Simulation summary

We ran GGA-PBE on an InGaNAs(11-20) slab (space group R3m) (7.4 Å thick film) and found that its electron affinity (EA) is 4.38 eV.
When a 2D sheet of CdMnCl4 (space group C2/m) (2-layer-thick film) is calculated with LDA, the IP is 6.48 eV.